Computed values

Li2SiTe3 (Cc, no. 9) by DFT (LDA) (remark: doubtful: it includes the strain energy of another functional's geometry) => heat of formation -0.50 eV/atom
CoAu5 (Cmmm, no. 65) by DFT-r2SCAN (remark: not the ground state; without LO-TO splitting) => maximum zone-center phonon frequency (no LO-TO splitting) 157 1/cm
RuPdGa2 (P4/mmm, no. 123) by MS1 (remark: doubtful) => mean magnitude of the group velocity on the Fermi surface 5.572 10⁵ m/s
Rb2YSbTe4 (P2/m, no. 10) by DFT-HSE06 => computed min. direct gap 1.790 eV